Simulation summary

We ran DFT (LDA) on BaCdBiH (No. 156) and found that its average volume per atom is 25 Å3/atom.
When Cd6ZnS7 (No. 160) is calculated with r2SCAN+rVV10, the average volume per atom is 24 Å3/atom.